According to r²SCAN, Ir$_2$Ga [No. 51] has a modulus of rigidity of 117 GPa and a tensile modulus of 308 GPa. At the r²SCAN level, Mo2Mn6Si2B3 [Pmmn] shows a modulus of rigidity of 114 GPa and a tensile modulus of 278 GPa. According to r²SCAN, Ti$_{11}$Mo$_5$N$_{15}$ [No. 99] has a modulus of rigidity of 177 GPa and a tensile modulus of 446 GPa. According to r²SCAN, Zn5Ga16Sn3SbAs23 [P1] has a modulus of rigidity of 36 GPa and a tensile modulus of 93 GPa.